First-principles data

triclinic MnCl₂Br₂ in No. 2, neutral hydrogen interstitial (Hᵢ), 30-atom supercell by rVV10 → total spin magnetic moment of the cell 19 Bohr magnetons, maximum atom-resolved spin moment 3.529 Bohr magnetons
orthorhombic Ti₅Co₆Cu in No. 71, (001) surface plane, 18.1 Å thick film by vdW-DF-cx → near-Fermi-level density of states (DOS, window half-width ≈ 0.2 eV) 0.798 states/eV per atom
InTeS in P21/c, (110) surface, 8.4 Å film by HSE12 (remark: doubtful: it includes the strain energy of another functional's geometry) → surface energy σ 0.3 J/m²
Ag2CdGeS4 in Pna21, Au substituting for Cd, 1 in 4 by DFT-PBEsol → calculated maximum bandgap in the neighbourhood of the Fermi energy 0.657 eV, calculated E_LUMO − E_HOMO 0.000 eV; vs expt.: undoped Ag2CdGeS4 (orthorhombic, Pna2_1, Pna21): band gap = 2.32 eV
La2YCu3O6 in C2/m, (110) surface, 3.6 Å film by DFT-PBEsol → E_vac − E_CBM 2.2 eV
monoclinic MnPtNi₄ in No. 10 by hybrid DFT (HSE06) → near-Fermi-level density of states (DOS, window half-width ≈ 0.4 eV) 0.303 states/eV per atom, spin polarization near E_F -29.95 %, maximum atom-resolved spin moment 4.158 Bohr magnetons
tetragonal ordered Mg₀.₂₅Cd₀.₂₅Zn₀.₅Te in No. 82, substitutional silver impurity at the zinc site (Ag_Zn) (site 1 of 2), on 1 of 8 sublattice sites by hybrid DFT (HSE06) → calculated maximum bandgap in the neighbourhood of the Fermi energy 2.033 eV, calculated E_LUMO − E_HOMO 0.000 eV
orthorhombic BaGa₂Al₄ in No. 65, (110) surface plane, 8.6 Å thick film by hybrid DFT (HSE06) (remark: doubtful) → near-Fermi-level density of states (DOS, window half-width ≈ 0.2 eV) 0.296 states/eV per atom
orthorhombic Pr₂SOTe in No. 22 by DFT-PBEsol → ρ_calc 6.429 g/cm3, average nearest-neighbour interatomic distance 2.730 Å, average distance between O and its 4 nearest neighbours 2.526 Å, average distance between S and its 4 nearest neighbours 2.526 Å
tetragonal Ru₄IrNiAl₄ in No. 99, neutral iridium vacancy (V_Ir), 40-atom supercell by HSE03 → near-Fermi-level density of states (DOS, window half-width ≈ 0.4 eV) 0.601 states/eV per atom
hexagonal CsMo₃S₃ in No. 176, (0001) surface plane, 8.8 Å thick film by DFT (LDA) (remark: doubtful: it includes the strain energy of another functional's geometry) → surface energy σ 1.1 J/m²
orthorhombic Ag₂SnSe₃ in No. 36, (010) surface plane, 11.0 Å thick film by hybrid DFT (HSE06) → calculated lowest direct band-gap energy E_dir 1.376 eV
tetragonal MgLa₂Rh₄Si₃ in No. 115, neutral lanthanum self-interstitial (Laᵢ), 30-atom supercell by DFT (r2SCAN) → maximum host-atom displacement 2.468 Å
tetragonal Sc₅RuNi₂ in No. 140, neutral boron interstitial (Bᵢ), 32-atom supercell by hybrid DFT (HSE06) → near-Fermi-level density of states (DOS, window half-width ≈ 0.4 eV) 0.592 states/eV per atom
tetragonal TaRhCu₂ in No. 119, neutral tantalum vacancy (V_Ta), 36-atom supercell, elemental reference states by DFT (r2SCAN) → E_f 1.5 eV
Ba2Au3InGa4 in P-4m2 by r2SCAN+SOC → near-Fermi-level density of states (DOS, window half-width ≈ 0.4 eV) 0.473 states/eV per atom
monoclinic La₂Pd₂Cu in No. 12 by DFT (r2SCAN) → near-Fermi-level density of states (DOS, window half-width ≈ 0.4 eV) 0.715 states/eV per atom
Cu3NiTe3Se in R3m by AM05 → E_f 0.1 eV per atom
Fe2Co3Ge in P-3m1, (10-10) surface, 6.9 Å film by DFT-PBEsol → surface energy σ 2.4 J/m²
VPd2NiGe2 in P21/m by PBEsol+SOC → near-Fermi-level density of states (DOS, window half-width ≈ 0.4 eV) 0.614 states/eV per atom
tetragonal In₂GaP₂Sb in No. 119, (100) surface plane, 10.5 Å thick film by PBEsol+D3(BJ) → IP 4.5 eV
tetragonal ReGaSi in No. 129, (110) surface plane, 4.5 Å thick film by vdW-DF-C09 → work function Φ 4.4 eV
WRu₂Si, (110) surface slab, approximately 8 Å thick, indexed in the ordered unit cell, with Ni on the outermost Ru sites by HISS → work function Φ 4.5 eV
BaCuSi in P-6m2, (11-20) surface, 6.2 Å film by DFT (LDA) → near-Fermi-level density of states (DOS, window half-width ≈ 0.2 eV) 0.707 states/eV per atom
ZrTiMoCu in F-43m, Cr substituting for Ti, 1 in 8 by BEEF-vdW (remark: doubtful: it includes the strain energy of another functional's geometry) → energy of substitution 1.2 eV
In7P3As4 in R3m, neutral In vacancy (site 4 of 7), 42-atom cell, from the pure elements by DFT (LDA) (remark: doubtful: it includes the strain energy of another functional's geometry) → E_f 3.8 eV
InAl2P2Sb in Imm2, (100) surface, 12.3 Å film by mTASK → calculated lowest direct band-gap energy E_dir 1.973 eV
tetragonal ordered HfSiTe₀.₂₅S₀.₇₅ in No. 107 by DFT (LDA) (remark: doubtful: it includes the strain energy of another functional's geometry) → ΔE_mix vs. P4/nmm HfSiS and P4/nmm HfSiTe 61.66 meV atom⁻¹
monoclinic ScNiGa₄ in No. 11 by DFT-PBEsol → near-Fermi-level density of states (DOS, window half-width ≈ 0.4 eV) 0.302 states/eV per atom
Sr6AlSb2 in P-62m, (10-10) surface, 22.4 Å film by DFT-PBEsol → near-Fermi-level density of states (DOS, window half-width ≈ 0.2 eV) 0.687 states/eV per atom
TiTaMoIr in F-43m by PET-MAD-S 1.6 (machine-learned potential) → bulk modulus 206 GPa
orthorhombic Ca₂CdAsBi in No. 36, (100) surface plane, 8.9 Å thick film by DFT (r2SCAN) → IP 3.8 eV